Calculated properties

Fddd TiSi2 (001)/Fm-3m AgBr (111) Schottky contact
functional: r2SCAN+rVV10 with HSE06 band edges
remark: this method failed a lab check: a barrier's change between two metals on one substrate
n-type Schottky barrier: 1.36 eV
p-type Schottky barrier: 0.58 eV

Fm-3m TiC(100) on P43212 ZnP2(001)
functional: r2SCAN+rVV10 with HSE06 band edges
remark: this method failed a lab check: a barrier's change between two metals on one substrate
n-type Schottky barrier: 0.97 eV
p-type Schottky barrier: 1.15 eV

P4/nmm HfSiS(001) on Pmn21 Cu2ZnSiS4(010)
functional: r2SCAN+rVV10 with HSE06 band edges
remark: this method failed a lab check: a barrier's change between two metals on one substrate
n-type Schottky barrier: 1.52 eV
p-type Schottky barrier: 1.18 eV

GaN (0001)–In interface
functional: r2SCAN with HSE06 band edges
remark: this method failed its lab check
n-type Schottky barrier: 1.01 eV
p-type Schottky barrier: 2.14 eV

Si (001)–TaN interface
functional: r2SCAN with HSE06 band edges
remark: this method failed its lab check
n-type Schottky barrier: 0.64 eV
p-type Schottky barrier: 0.48 eV

InAs (001)–TaS2 interface
functional: r2SCAN with HSE06 band edges
remark: this method failed its lab check
n-type Schottky barrier: -0.29 eV
p-type Schottky barrier: 0.54 eV

6H-SiC (000-1)–In interface
functional: r2SCAN with HSE06 band edges
remark: this method failed its lab check
n-type Schottky barrier: 2.35 eV
p-type Schottky barrier: 0.56 eV
measured: In on SiC (6H): Schottky barrier for electrons 0.84 eV (300 K, n-type, I-V)

a-Hf0.7Y0.3O1.85/4H-SiC interface
functional: r2SCAN with hybrid band edges
remark: a learned potential made the glass; this method failed a lab check: barrier for electrons
conduction-band offset (Hf0.7Y0.3O1.85 minus 4H-SiC): 0.724 eV

4H-SiC (000-1)–ScIr2 interface
functional: r2SCAN with HSE06 band edges
remark: this method failed its lab check
n-type Schottky barrier: 1.15 eV
p-type Schottky barrier: 1.98 eV

P6/mmm YSi2 (10-10)/F-43m CdS (110) Schottky contact
functional: r2SCAN+rVV10 with HSE06 band edges
remark: this method failed a lab check: a barrier's change between two metals on one substrate
n-type Schottky barrier: 0.23 eV
p-type Schottky barrier: 1.88 eV

a-Y0.8Zr0.2O1.6/Si interface
functional: r2SCAN with hybrid band edges
remark: a learned potential made the glass; this method failed its lab check
conduction-band offset (Y0.8Zr0.2O1.6 minus Si): 1.577 eV
valence-band offset (Si minus Y0.8Zr0.2O1.6): 2.912 eV

Cmcm TiSi2 (010)/I4/mmm Sr4As2O (001) Schottky contact
functional: r2SCAN+rVV10 with HSE06 band edges
remark: this method failed a lab check: a barrier's change between two metals on one substrate
n-type Schottky barrier: 0.20 eV
p-type Schottky barrier: 1.55 eV

CdSe (10-10)–WIr interface
functional: r2SCAN with HSE06 band edges
remark: this method failed its lab check
n-type Schottky barrier: -0.31 eV
p-type Schottky barrier: 1.73 eV

Fd-3m LaPt2(111) on R-3 ZnSnF6(01-12)
functional: r2SCAN+rVV10 with HSE06 band edges
remark: this method failed a lab check: a barrier's change between two metals on one substrate
n-type Schottky barrier: -0.04 eV
p-type Schottky barrier: 6.36 eV

P-6m2 WN (10-10)/P21/c Ba3P14 (011) Schottky contact
functional: r2SCAN+rVV10 with HSE06 band edges
remark: this method failed a lab check: a barrier's change between two metals on one substrate
n-type Schottky barrier: 1.31 eV
p-type Schottky barrier: 1.12 eV

3C-SiC (001)–Mg2Au interface
functional: r2SCAN with HSE06 band edges
remark: this method failed its lab check
n-type Schottky barrier: 0.57 eV
p-type Schottky barrier: 1.65 eV

SiGe (001)–PtGe2 interface
functional: r2SCAN with HSE06 band edges
n-type Schottky barrier: 0.87 eV
p-type Schottky barrier: 0.17 eV

Fm-3m LuS (100)/F-43m SiC (100) Schottky contact
functional: r2SCAN+rVV10 with HSE06 band edges
remark: this method failed a lab check: a barrier's change between two metals on one substrate
n-type Schottky barrier: 0.77 eV
p-type Schottky barrier: 1.46 eV

AlGaN2 (0001)–AuGa2 interface
functional: r2SCAN with HSE06 band edges
remark: this method failed its lab check
n-type Schottky barrier: 1.66 eV
p-type Schottky barrier: 2.53 eV

Td-WTe2/HfSe2 monolayer
functional: r2SCAN+rVV10 with HSE06 band edges
remark: this method failed a lab check: a barrier's change between two contacts, against spectra
n-type Schottky barrier: 0.224 eV
p-type Schottky barrier: 0.913 eV

Zr (0001) coating on HfSiO4 (100)
functional: r2SCAN+rVV10 with HSE06 band edges
n-type Schottky barrier: 2.23 eV

GaN (0001)–Ta2AlC interface
functional: r2SCAN with HSE06 band edges
remark: this method failed its lab check
n-type Schottky barrier: 1.08 eV
p-type Schottky barrier: 2.07 eV

Cd2SeTe (110)–Pd2Si interface
functional: r2SCAN with HSE06 band edges
remark: this method failed a lab check: a barrier's change between two contacts on one III–V crystal; this method failed a lab check: a barrier's change between two nitrides or other such compounds on Si or Ge
n-type Schottky barrier: 0.06 eV
p-type Schottky barrier: 1.04 eV

4H-SiC (000-1)–ScAl3 interface
functional: r2SCAN with HSE06 band edges
remark: this method failed its lab check
n-type Schottky barrier: 2.55 eV
p-type Schottky barrier: 0.58 eV

β-Ga2O3 (100)–Hf2Cu interface
functional: r2SCAN with HSE06 band edges
remark: this method failed its lab check
n-type Schottky barrier: -0.06 eV
p-type Schottky barrier: 4.25 eV

Ge (001)–TaGe2 interface
functional: r2SCAN with HSE06 band edges
n-type Schottky barrier: 0.61 eV
p-type Schottky barrier: 0.04 eV

Pm-3m CoAl (111)/Pnma CaH2 (001) Schottky contact
functional: r2SCAN+rVV10 with HSE06 band edges
remark: this method failed a lab check: a barrier's change between two metals on one substrate
n-type Schottky barrier: 1.29 eV
p-type Schottky barrier: 2.84 eV

I4/mmm MoSi2(101) on R-3 MgPSe3(0001)
functional: r2SCAN+rVV10 with HSE06 band edges
remark: this method failed a lab check: a barrier's change between two metals on one substrate
n-type Schottky barrier: 1.04 eV
p-type Schottky barrier: 1.96 eV

Si (111)–ScNi2Ga interface
functional: r2SCAN with HSE06 band edges
remark: this method failed its lab check
n-type Schottky barrier: 0.25 eV
p-type Schottky barrier: 0.87 eV

a-Hf0.6Si0.4O1.45N0.36/InAlAs2 interface
functional: r2SCAN with hybrid band edges
remark: a learned potential made the glass; this method failed its lab check
conduction-band offset (Hf0.6Si0.4O1.45N0.36 minus InAlAs2): 1.953 eV
valence-band offset (InAlAs2 minus Hf0.6Si0.4O1.45N0.36): 2.42 eV

P63/mmc Hf (0001)/Pnma Sb2S3 (100) Schottky contact
functional: r2SCAN+rVV10 with HSE06 band edges
remark: this method failed a lab check: a barrier's change between two metals on one substrate
n-type Schottky barrier: 0.59 eV
p-type Schottky barrier: 1.20 eV

Pm-3n Cr3Si (110)/Pnma YF3 (010) Schottky contact
functional: r2SCAN+rVV10 with HSE06 band edges
remark: this method failed a lab check: a barrier's change between two metals on one substrate
n-type Schottky barrier: 2.82 eV
p-type Schottky barrier: 7.50 eV